First-principles data

* interstitial Sb in amorphous W36Si14N50, starting positions at the largest voids, after relaxation, mean over sites: r²SCAN (remark: a learned potential made the glass) net Bader charge on Sb in the relaxed resting position 0.61 e, VB(Sb), relaxed site 21.2 Å3, magnetic moment on Sb at its relaxed site 0 Bohr magnetons, nearest-neighbour distance from Sb at its equilibrium position 2.25 Å
* Al3 Ru2 (I4/mmm), vacancy-assisted Sb migration, on the Al sublattice, in a pair with one Al vacancy: r²SCAN QB(Sb, TS) from Bader charge analysis -0.29 e, magnetic moment of Sb at the transition state 0 Bohr magnetons, V_rel (saddle point) 1.6 Å3, minimum Sb-Ru distance at the transition state 2.56 Å, minimum Sb-Al distance at the transition state 2.66 Å
* titanium(IV) carbide (Fm-3m), one added atom of antimony, C-site kick-out, with the displaced C kept in the cell: r²SCAN net Bader charge of antimony -0.20 e, μ(Sb) 0 Bohr magnetons, defect relaxation volume 27.5 Å3, d_min(Sb-C) 2.14 Å, d_min(Sb-Ti) 2.42 Å
* iridium monosilicide (Pnma), migration of the Sb interstitial, c > a > b: r²SCAN Bader charge on Sb in the most stable configuration 0.77 e, μ(Sb) in the lowest-energy state 0 Bohr magnetons, ΔV_rel (ground state) 24.4 Å3, minimum Sb-Ir distance in the ground state 2.57 Å, minimum Sb-Si distance in the ground state 2.84 Å
* Al1 Os1 (Pm-3m), vacancy-assisted Sb migration, on the Al sublattice, in a pair with one Al vacancy: r²SCAN (remark: in the lowest pair an atom of Os has filled the Al vacancy and left its own site empty) Bader charge on Sb in the most stable configuration 0.55 e, μ(Sb) in the lowest-energy state 0 Bohr magnetons, ΔV_rel (ground state) 4.9 Å3, minimum Sb-Os distance in the ground state 2.60 Å, minimum Sb-Al distance in the ground state 2.96 Å
* rutile GeO2 (P42/mnm), Al on Ge's site next to Sb on Ge's site, charge 0, atom: Sb with 6 O at 1.93 to 1.97 Å, part of the defect: r²SCAN ground-state q_Bader(Sb) 3.13 e
* germanium, Sb substitutional adjacent to a B substitutional (Sb_Ge–B_Ge), at the measured lattice, charge 0, atom: Sb with 1 B at 2.33 Å and 3 Ge at 2.65 Å, part of the defect: r²SCAN ground-state q_Bader(Sb) 0.10 e
* moly disilicide (I4/mmm), vacancy-assisted Sb migration, on the Si sublattice, in a pair with one Si vacancy: r²SCAN QB(Sb, TS) from Bader charge analysis -0.07 e, magnetic moment of Sb at the transition state 0 Bohr magnetons, V_rel (saddle point) 8.5 Å3, minimum Sb-Mo distance at the transition state 2.65 Å, minimum Sb-Si distance at the transition state 2.68 Å
* CoSi2 (Fm-3m), Sb migration by the interstitial mechanism: r²SCAN Bader charge on Sb in the most stable configuration -0.47 e, μ(Sb) in the lowest-energy state 0 Bohr magnetons, ΔV_rel (ground state) 24.2 Å3, minimum Sb-Co distance in the ground state 2.50 Å, minimum Sb-Si distance in the ground state 2.59 Å
* N2 Ta1 Ti1 (I4_1/amd), migration of the Sb interstitial, ordered alloy: r²SCAN QB(Sb, TS) from Bader charge analysis -0.21 e, magnetic moment of Sb at the transition state 0 Bohr magnetons, V_rel (saddle point) 36.2 Å3, minimum Sb-N distance at the transition state 2.26 Å, minimum Sb-Ti distance at the transition state 2.33 Å, minimum Sb-Ta distance at the transition state 2.59 Å
* dinickel silicide (Pnma), one added atom of antimony, Si-site kick-out, with the displaced Si kept in the cell: r²SCAN net Bader charge of antimony 0.36 e, μ(Sb) 0 Bohr magnetons, defect relaxation volume 28.2 Å3, d_min(Sb-Ni) 2.41 Å, d_min(Sb-Si) 3.07 Å